DFT results

formula	space group	case	theory	remark	result
α-aluminium oxide	R$\bar{3}$c	substitutional bismuth impurity at the aluminum site, spin magnetic moments of 0 and 1 μB in charge states 0 and -1, respectively	HSE06	such values missed their lab check	emission width at 0 K (hole capture at charge -1) 0.62 eV
monoclinic HfO<sub>2</sub>	P2<sub>1</sub>/c	Y<sub>Hf</sub>–V<sub>O</sub> pair, at the O site with 3 Hf neighbors (average distance 2.08 Å), spin moment 0 μB in the +1 charge state and 1 μB in the 0 charge state, with the 0 charge state in a metastable structure	DD-r²SCAN	the host also self-traps holes; such values missed their lab check	emission width at 0 K (hole capture at charge 0) 0.53 eV